Compound & System & Method & Remark & Result \\
\hline
bare TiN(100) & reaction WCl5 → WCl4* + Cl* at a full inhibitor layer of bis(dimethylamino)dimethylsilane (bound by SiMe2(NMe2)2 → SiC4H12N* + C2H6N*; 1.1 per nm²), 1.78 nm² cell & r2SCAN+rVV10 & not checked against measurements; its electronic state is in doubt & energy of the adsorbed products relative to the separated reactants -2.56 eV \\
disordered RuO₂ adlayer on Ru(0001) with surface OH coverage of 3.8 per nm² (model of native RuOx on Ru) & reaction MoCl5 → MoCl4* + Cl* at a full inhibitor layer of acetylacetone (enol) (bound by Hacac + OH* → C5H7O2* + H2O; 2.5 per nm²), less one molecule per cell,, lateral cell area: 1.57 nm² & r2SCAN+rVV10 & not checked against measurements; a structure isn't fully relaxed; its electronic state is in doubt; one patch of a glass that a learned potential made & energy of the adsorbed products relative to the separated reactants -2.42 eV \\
4H-SiC(0001) surface with one OH group bonded to each topmost Si & reaction O-H* + Ru(dmbd)(CO)3 → O-Ru(CO)3(dmbd·H)* (Ru(dmbd)(CO)3 = tricarbonyl(2,3-dimethylbutadiene)ruthenium), lateral cell area: 0.98 nm² & ωB97M-V//r2SCAN+rVV10 & not checked against measurements; on the hexagonally stacked one of this polytype's two terraces & energy of the adsorbed products relative to the separated reactants 0.66 eV \\
tungsten (110) surface with an ordered (2×1) oxygen adlayer in three-fold hollows at half-monolayer coverage & reaction RuCp2 → Ru(C5H5)* + C5H5* (RuCp2 = bis(cyclopentadienyl)ruthenium), lateral cell area: 1.13 nm² & optB88-vdW//r2SCAN+rVV10 & not checked against measurements & reaction energy before product desorption, relative to the separated reactants, with the surface annealed -0.44 eV \\
clean Mo(110) & reaction MoCl5 → MoCl4* + Cl* at a full inhibitor layer of FC6H4NH2 (bound by FC6H4NH2 → C6H5NF* + ½ H2; 2.6 per nm²), less one molecule per cell,, lateral cell area: 1.54 nm² & rev-vdW-DF2//r2SCAN+rVV10 & not checked against measurements & energy of the adsorbed products relative to the separated reactants -4.67 eV \\
amorphous SiO₂ with 4.1 OH/nm² & reaction Mo(MeCp)(CO)2(NO) → Mo(MeCp)(CO)(NO)* + CO (Mo(MeCp)(CO)2(NO) = dicarbonyl(methylcyclopentadienyl)(nitrosyl)molybdenum) at a full inhibitor layer of acetic acid (bound by AcOH + OH* → C2H3O2* + H2O; 3.4 per nm²), lateral cell area: 1.45 nm² & rev-vdW-DF2//r2SCAN+rVV10 & not checked against measurements; one patch of a glass that a learned potential made; the slab has a lower form & energy of the adsorbed products relative to the separated reactants 1.15 eV \\
a-Si₃N₄ slab terminated by NH₂ (4.3 nm⁻²) and NH (4.3 nm⁻²) & reaction [C8H17O3P]H* + Hf(NMe2)4 → [C8H17O3P]Hf(NMe2)3* + HNMe2 (Hf(NMe2)4 = tetrakis(dimethylamido)hafnium) at a full inhibitor layer of octylphosphonic acid (bound by OctPO3H2 + NH2* → PC8H18O3* + NH3; 4.3 per nm²), less one molecule per cell,, lateral cell area: 1.16 nm² & r2SCAN+rVV10 & not checked against measurements; its edge-sharing tetrahedra may be unusually reactive; one patch of a glass that a learned potential made; the reference layer relaxed to a lower form; the slab has a lower form & energy of the adsorbed products relative to the separated reactants -0.53 eV; reaction energy from the separated reactants to the separated products 0.18 eV \\
amorphous Al₂O₃ with 7.2 OH/nm² & reaction Si2H6 → SiH2(SiH3)* + H* (with one of the surface's OH pulled off it and onto the Si, so that the unit has no bond to the surface), lateral cell area: 1.11 nm² & ωB97M-V//r2SCAN+rVV10 & not checked against measurements; a product has no bond to the surface, and might desorb; one patch of a glass that a learned potential made; the slab has a lower form & energy of the adsorbed products relative to the separated reactants -0.30 eV \\
amorphous HfO₂ with 6.7 OH/nm² & reaction O-H* + Ge2H6 → O-GeH3* + GeH4, lateral cell area: 1.19 nm² & HSE06-D3(BJ)//r2SCAN+rVV10 & not checked against measurements; one patch of a glass that a learned potential made & energy of the adsorbed products relative to the separated reactants -0.56 eV; reaction energy from the separated reactants to the separated products 0.00 eV; E_des of the gaseous product 0.56 eV \\
amorphous InGaZnO₄ with 6.9 OH/nm² & reaction O-H* + HfCp(NMe2)3 → O-Hf(NMe2)3* + CpH (HfCp(NMe2)3 = (cyclopentadienyl)tris(dimethylamido)hafnium), lateral cell area: 1.16 nm² & HSE06-D3(BJ)//r2SCAN+rVV10 & not checked against measurements; one patch of a glass that a learned potential made; the slab has a lower form & energy of the adsorbed products relative to the separated reactants -2.15 eV; reaction energy from the separated reactants to the separated products -1.91 eV; overall energy change from isolated reactants to isolated products (with annealing of the surface) -2.24 eV; E_des of the gaseous product 0.24 eV \\
clean β-Mo₂N-type tetragonal W₂N(001) & reaction HfCl4 → HfCl3* + Cl*, lateral cell area: 1.46 nm² & optB88-vdW//r2SCAN+rVV10 & not checked against measurements; a structure isn't fully relaxed; its electronic state is in doubt; the slab has a lower form & energy of the adsorbed products relative to the separated reactants -3.26 eV \\
Ru(0001), with a quarter layer of O in hcp hollows (2×2) & reaction [C6H5N]* + Hf(NMe2)4 → NMe2* + [C6H5N]Hf(NMe2)3 (Hf(NMe2)4 = tetrakis(dimethylamido)hafnium) at a full inhibitor layer of aniline (bound by aniline → C6H6N* + ½ H2; 4.0 per nm²), less one molecule per cell,, 1.76 nm² cell & optB88-vdW//r2SCAN+rVV10 & not checked against measurements; what leaves is a radical & reaction energy from the separated reactants to the separated products 1.90 eV \\
clean Ir(111) & reaction C4H9S* → C4H9* + S* at a full inhibitor layer of butanethiol (bound by BuSH → C4H9S* + ½ H2; 5.7 per nm²), lateral cell area: 1.59 nm² & r2SCAN+rVV10 & this method missed its lab check on layers' densities and losses; the products may lie far above their lowest places & energy of reaction to the adsorbed products 0.11 eV \\
amorphous MoO3 with 4.1 OH per nm² (a model of molybdenum's native oxide), carrying the product of O-H* + Ru(acac)2(CO)2 → O-Ru(acac)(CO)2* + Hacac & reaction Ru(acac)(CO)2* + H2 → RuH(CO)2* + Hacac, lateral cell area: 1.46 nm² & rev-vdW-DF2//r2SCAN+rVV10 & not checked against measurements; one patch of a glass that a learned potential made; the precursor's own reaction is doubtful & energy of the adsorbed products relative to the separated reactants -0.22 eV; reaction energy from the separated reactants to the separated products 0.95 eV; E_des of the gaseous product 1.18 eV \\
clean Co(0001) & reaction Ru(PhEt)(Et-chd) → Ru(Et-chd)* + PhEt* (Ru(PhEt)(Et-chd) = (1-ethyl-1,4-cyclohexadiene)(ethylbenzene)ruthenium), lateral cell area: 1.47 nm² & optB88-vdW//r2SCAN+rVV10 & not checked against measurements & energy of the adsorbed products relative to the separated reactants -2.52 eV \\
Si(100)-(2×1), with one H on each dimer atom, carrying the product of Si-H* + Mo(NMe2)4 → Si-Mo(NMe2)3* + HNMe2 & reaction Mo(NMe2)3* + H2 → MoH(NMe2)2* + HNMe2, lateral cell area: 1.18 nm² & r2SCAN+rVV10 & not checked against measurements; the precursor's own reaction is doubtful & energy of the adsorbed products relative to the separated reactants 0.14 eV; reaction energy from the separated reactants to the separated products 0.79 eV; E_des of the gaseous product 0.66 eV \\